According to vdW-DF2, the (100) surface of MoTaC2 [Imm2] (8.8 Å slab) (remark: doubtful: it includes the strain energy of another functional's geometry) has a specific surface energy of 2.6 J/m².